DFT results

Calculations on Ru2CuAg (Pmmm) with optB88-vdW yield an energy of formation of 0.51 eV/atom. With SCAN, we obtain for half-Heusler HfIrAs an energy of formation of -1.10 eV/atom. With DFT-LDA, we obtain for LiCu2VSe4 (P-42m, tetragonal) an energy of formation of -0.61 eV/atom. Calculations on Rb2PoI6 (I4/m, tetragonal) with HSE06 hybrid DFT yield an energy of formation of -0.99 eV/atom. Calculations on Mn6Al2GaSi3 (Immm, orthorhombic) with optB88-vdW (remark: doubtful: it includes the strain energy of another functional's geometry) yield an energy of formation of -0.18 eV/atom. Calculations on ScPt2In (P4/mmm, tetragonal) with MS-PBEl yield an energy of formation of -0.91 eV/atom. Calculations on ordered InGaTe1.5Se1.5 (Cm, monoclinic) with PBEsol+D3(BJ) (remark: doubtful: it includes the strain energy of another functional's geometry) yield an energy of formation of -0.35 eV/atom. With r2SCAN meta-GGA, we obtain for Sn3GeO8 (Immm) an energy of formation of -1.82 eV/atom. With r2SCAN meta-GGA, we obtain for Ba4LiZn (P4/mmm) an energy of formation of -0.05 eV/atom. With HSE06 hybrid DFT, we obtain for EuLa2O4I (P4/mmm, tetragonal) an energy of formation of -3.12 eV/atom. With r2SCAN meta-GGA, we obtain for ordered Cs0.5Rb0.5Na0.25Li0.75S (Fmm2, orthorhombic) an energy of formation of -1.36 eV/atom. With TM, we obtain for HfNbSi2O7 (C2, monoclinic) (remark: doubtful: it includes the strain energy of another functional's geometry) an energy of formation of -2.70 eV/atom. With r2SCAN meta-GGA, we obtain for Ga2PbTe4 (C2/m) an energy of formation of -0.31 eV/atom. Calculations on BeMgZn2S4 (P-42m) with PET-OMat-S+D3(BJ) (machine-learned potential) yield an energy of formation of -1.07 eV/atom. With HSE06 hybrid DFT, we obtain for SrMgGa2 (R3m, rhombohedral) (remark: doubtful: it includes the strain energy of another functional's geometry) an energy of formation of -0.25 eV/atom. Calculations on KBeSb (P-6m2, hexagonal) with r2SCAN meta-GGA yield an energy of formation of -0.35 eV/atom. Calculations on ScAs3Se4Te2 (Cm) with r2SCAN+D3(BJ) yield an energy of formation of -0.48 eV/atom. Calculations on Cd2BeZnS2Se2 (Pm) with r2SCAN meta-GGA yield an energy of formation of -0.85 eV/atom. With DFT (PBEsol), we obtain for YZr2N3 (P-3m1) an energy of formation of -1.93 eV/atom. With PET-OMAD-S (machine-learned potential), we obtain for Ag3TaSe2Te2 (Cmm2, orthorhombic) an energy of formation of -0.26 eV/atom. Calculations on AcSBr (P4/nmm, tetragonal) with HSE06 hybrid DFT yield an energy of formation of -2.42 eV/atom. Calculations on BaLa2Co (R3m, rhombohedral) with LAK (remark: doubtful: it includes the strain energy of another functional's geometry) yield an energy of formation of 0.17 eV/atom. Calculations on ordered In0.4Ga0.4Al0.2P (R3m, rhombohedral) with DFT (PBEsol) yield an energy of formation of -0.33 eV/atom. With DFT (PBEsol), we obtain for AgCu (Amm2, orthorhombic) an energy of formation of 0.39 eV/atom.